Calculated properties

Pt$_3$Te$_4$(0001) [R$\bar{3}$m] on Rb$_2$PbCl$_6$(111) [Fm$\bar{3}$m]; r²SCAN+rVV10; minimum atom–atom distance between film and substrate 3.56 Å; interfacial dipole shift -0.948 eV
monoclinic Al$_2$S$_6$Zn$_3$ in C2; r²SCAN; total magnetic moment per atom 0.0 μB/atom
amorphous Ga0.8Si0.2O1.6 on GaN; r²SCAN (remark: a learned potential made the glass); gate insulator density ρ$_{ins}$ 4.23 g/cm3; electronic dielectric constant of the gate insulator 2.98
In$_x$Ga$_{1-x}$As (x = 0.4375)/In$_x$Ga$_{1-x}$As (x = 0.5625) heterojunction on a (001) In$_{0.375}$Al$_{0.625}$As substrate; HSE06+SOC; conduction band step from In$_{0.4375}$Ga$_{0.5625}$As to In$_{0.5625}$Ga$_{0.4375}$As -0.0430 eV; valence band step from In$_{0.5625}$Ga$_{0.4375}$As to In$_{0.4375}$Ga$_{0.5625}$As -0.0505 eV; calculated band gap E$_g$ of In$_{0.4375}$Ga$_{0.5625}$As 0.719 eV; calculated band gap E$_g$ of In$_{0.5625}$Ga$_{0.4375}$As 0.625 eV
Tl3Hf on amorphous ZrO2; r²SCAN (remark: a learned potential made the glass; this method failed a lab check: effective work function on HfO₂); effective work function of the metal on the dielectric 3.65 eV
LaInO$_3$/LaScO$_3$ heterojunction on a (001) SrSnO$_3$ substrate; a dielectric-dependent hybrid+SOC; valence band step from LaScO$_3$ to LaInO$_3$ 0.199 eV; calculated band gap E$_g$ of LaInO$_3$ 4.89 eV; calculated band gap E$_g$ of LaScO$_3$ 6.17 eV
SiC(110) [F$\bar{4}$3m]/Ge$_2$Sb$_2$Te$_5$(0001) [P$\bar{3}$m1] heterojunction; r²SCAN+rVV10 with HSE06 band edges; valence band step from Ge$_2$Sb$_2$Te$_5$ to SiC -1.20 eV; conduction band step from Ge$_2$Sb$_2$Te$_5$ to SiC 0.689 eV
Fm-3m BaSe(100) on F-43m SiC(100); r²SCAN+rVV10 with HSE06 band edges; valence band step from SiC to BaSe -1.02 eV; conduction band step from SiC to BaSe -0.581 eV
ZrO$_2$(210) [Pca2$_1$]/LaNbO$_4$(010) [C2/c] heterojunction; r²SCAN+rVV10 with HSE06 band edges; valence band step from LaNbO$_4$ to ZrO$_2$ 0.417 eV; conduction band step from LaNbO$_4$ to ZrO$_2$ 0.657 eV
Ir(110) [Fm$\bar{3}$m] contact to CuGaSe$_2$(110) [I$\bar{4}$2d]; r²SCAN+rVV10 with HSE06 band edges (remark: this method failed a lab check: a barrier's change between two metals on one substrate); Schottky barrier height for electrons 0.487 eV; Schottky barrier height for holes 0.876 eV
InAlP$_2$(001) contacted by MnSi; r²SCAN with HSE06 band edges (remark: this method failed a lab check: a barrier's change between two contacts on one III–V crystal; this method failed a lab check: a barrier's change between two nitrides or other such compounds on Si or Ge); Schottky barrier height for electrons 1.27 eV; Schottky barrier height for holes 0.958 eV
VFeSb in F-43m, no spin; r²SCAN; formation energy -0.1 eV atom⁻¹